Simulation summary

## LiHf2PTe2 [P-3m1]
r2SCAN results
shear modulus: 39.8 GPa
Young's modulus: 98.3 GPa

## Co2HfSi [P63/mmc]
r2SCAN+rVV10 results
largest atomic moment: 0.74 μB
magnetisation: 0.00 T
size of the spin polarisation at Fermi level: 0.0 %

## BiRhTe [P213]
r2SCAN results
net moment: 0.0 μB/atom

## LiPbF3 [P63]
HSE06 results
theoretical band gap: 6.4 eV